DFT results

Calculations on the (110) surface of BaMg3La2 (P4/mmm) (11.3 Å film) with BEEF-vdW yield a work function of 3.02 eV.

Calculations on a (101̄0) slab of Zn₃Cu₂PtHf₃ (P6̄2m, hexagonal) (17.7-Å-thick slab) with r2SCAN yield a work function of 3.90 eV.

Calculations on a (110) slab of Ni₄CoFe (Pmm2, orthorhombic) (4.0-Å-thick slab) with PBEsol yield a work function of 5.13 eV.

With r²SCAN+SOC, we obtain for a (110) slab of AlRu₂Sc₃ (P4/mmm, tetragonal) (4.6-Å-thick slab) a work function of 4.03 eV.